Computed values

## (101)-oriented α-cristobalite SiO$_2$ with a single-silanol surface concentration of 4.9 × 10¹⁴ cm⁻², Si atom (in C6H18SbSi2Zn; bonded to 3 C and Sb; one of 2 alike) of the adsorbed product of the step O-ZnCl* + Sb(SiMe3)3 → O-Zn(Sb(SiMe3)2)* + SiMe3Cl (earlier: ZnCl2 binds at O-H and loses Cl as HCl), at a coverage of 0.61/nm²
r2SCAN ΔSCF on r2SCAN+rVV10 geometries results
remark: its lab check passed, but had no case like this; the product may have lower forms; less sure, as electrons probably drifted into a level that the hole pulls down
Si 2p3/2 BE (vs. E$_{vac}$ of the adsorbate-free surface, one-point calibration to experiment): 105.44 eV
Si 2p3/2 core-level shift with respect to the substrate line: -3.20 eV
final-state (screening) contribution to the Si 2p3/2 binding energy shift from the substrate line: -1.10 eV

## Ru(0001) with 1 ML of H in fcc sites, Si atom (bonded to H and 2 Cl, and to 3 Ru of the surface) of intact adsorbed SiCl2, at a coverage of 0.99/nm²
PBEsol ΔSCF on r2SCAN+rVV10 geometries results
remark: its lab check passed, but had no case like this; a bond of the surface opens
Si 2p3/2 BE (vs. E$_F$, one-point calibration to experiment): 100.92 eV

## bare (100)-oriented silicon surface with asymmetric dimers in a primitive (2×2) pattern, surface Si atom (bonded to 3 Si, and to Ti of the adsorbate; 0.4 Å below the adsorbate-free surface's top heavy atom) beside intact adsorbed TiI4, at a coverage of 0.85/nm²
r2SCAN ΔSCF on r2SCAN+rVV10 geometries results
remark: its lab check passed, but had no case like this; at best metastable, as a reacted form is lower; less sure, as electrons probably drifted into a level that the hole pulls down
Si 2p3/2 BE (vs. E$_{vac}$ of the adsorbate-free surface, one-point calibration to experiment): 103.91 eV
Si 2p3/2 core-level shift with respect to the substrate line: -0.33 eV
final-state (screening) contribution to the Si 2p3/2 binding energy shift from the substrate line: 0.01 eV

## CoSi$_2$(111) without adsorbates, its outer trilayer consisting of one Co plane between two Si planes, surface Si atom (bonded to 3 Co and 3 Si, and to Ta of the adsorbate; level with the adsorbate-free surface's top heavy atom) beside intact adsorbed TaF5, at a coverage of 0.91/nm²
r2SCAN ΔSCF on r2SCAN+rVV10 geometries results
remark: its lab check passed, but had no case like this; partly dissociated, with a bond stretched by over 18%
Si 2p3/2 BE (vs. E$_F$, one-point calibration to experiment): 98.65 eV
Si 2p3/2 core-level shift with respect to the substrate line: -0.74 eV
initial-state part of BE(Si 2p3/2) − BE(substrate Si 2p3/2): -0.46 eV
final-state (screening) contribution to the Si 2p3/2 binding energy shift from the substrate line: -0.28 eV

## non-crystalline Si$_3$N$_4$ with 4.3 F and 4.3 NH terminations per nm², surface Si atom (bonded to 4 N, and to N of the adsorbate; 1.5 Å below the adsorbate-free surface's top heavy atom) beside intact adsorbed HNMe2, at a coverage of 0.86/nm²
r2SCAN ΔSCF on r2SCAN+rVV10 geometries results
remark: its lab check passed, but had no case like this; one small patch, and a learned potential made the glass; the surface is metastable, as it has a lower form
Si 2p3/2 BE (vs. E$_{vac}$ of the adsorbate-free surface, one-point calibration to experiment): 107.05 eV
Si 2p3/2 core-level shift with respect to the substrate line: 0.04 eV
initial-state part of BE(Si 2p3/2) − BE(substrate Si 2p3/2): 0.06 eV
final-state (screening) contribution to the Si 2p3/2 binding energy shift from the substrate line: -0.02 eV

## bare NiSi(010), in the setting Pnma, whose b is the shortest axis, Si atom (bonded to O and 3 C) of intact adsorbed SiMe3(OH), coverage 0.89 per nm²
PBEsol ΔSCF on r2SCAN+rVV10 geometries results
remark: its lab check passed, but had no case like this; the thin slab distorts; the surface is metastable, as it has a lower form; the hole is probably overscreened in this small cell
Si 2p3/2 BE (vs. E$_F$, one-point calibration to experiment): 101.90 eV
Si 2p3/2 core-level shift with respect to the substrate line: 2.13 eV

## (2×1)-reconstructed Si$_{0.5}$Ge$_{0.5}$(100) with each dimer atom capped by a single H, surface Si atom (bonded to 3 Ge, and to Al of the adsorbate; level with the adsorbate-free surface's top heavy atom) beside the adsorbed product of the step Si-H* + AlMe3 → Si-AlMe2* + CH4, at a coverage of 0.82/nm²
PBEsol ΔSCF on r2SCAN+rVV10 geometries results
remark: its lab check passed, but had no case like this; one random arrangement of the alloy; the product may have lower forms
Si 2p3/2 BE (vs. E$_{vac}$ of the adsorbate-free surface, one-point calibration to experiment): 103.84 eV
Si 2p3/2 core-level shift with respect to the substrate line: -0.25 eV